Calculated properties

Mg4RhPd2Au [R-3m] was studied in HISS+SOC, where its calculated bandgap energy equals 0.00 eV.
Within r2SCAN, LaYPt₂ [Amm2] (+1.6% biaxial strain in the (001) plane, other dimensions held) is found to have a calculated bandgap energy of 0.00 eV.